Simulation summary

[r2SCAN+rVV10] YTc2Si2 (#139): volume = 16.9 Å3/atom